Computed values

As2 O7 W1 [C2, monoclinic] by r2SCAN+U → mass density 5.06 g/cm^3, ΔE vs. competing phases 85 meV atom⁻¹